cubic LuRh [Pm$\bar{3}$m] by r2SCAN + Boltzmann transport with electron-phonon scattering (remark: this method missed its lab check on Hall coefficients for a constant mean free path; may not be converged) -> ordinary weak-field Hall coefficient at 295 K (negative if electron-like) 1.05 ×10⁻¹⁰ m³/C, phonon-limited Hall mobility at 295 K 31 cm²/(V s)